Formula & Symmetry & Case & Functional & Remark & Result \\
\hline
α-Al$_2$O$_3$ & R$\bar{3}$c & Ca–F complex (Ca$_\text{Al}$–F$_\text{O}$), charge +2, spin 1, about C1 symmetry, nucleus: O with 4 Al at 1.88 to 2.15 Å and 1 O at 2.13 Å, with the most spin & PBEsol on HSE06 geometries & - & ¹⁷O Fermi contact term -17.0 MHz; A$_{dip}$(¹⁷O) (A∥ = A$_{iso}$ + 2A_dip) -30.9 MHz; nuclear quadrupole coupling constant of ¹⁷O -5.97 MHz; spin density integrated over the atom's Voronoi cell 0.385 electrons \\
dissociation of adsorbed CH$_3$OH to adsorbed CH$_2$OH and H on Rh(111) with 1.3 preadsorbed acetylacetonate ligands per nm² & - & 1.57 nm² cell, acac: acetylacetonate & RPBE//rev-vdW-DF2 & not checked against measurements & energy of reaction with all species adsorbed separately 0.20 eV \\